r2SCAN+rVV10 gives a two-dimensional crystal of GaInSe2 (bilayer, parallel stacking, Se over Se) a calculated energy band gap of 1.6 eV.

SCAN predicts that a two-dimensional crystal of HfSTe has a calculated energy band gap of 0.0 eV.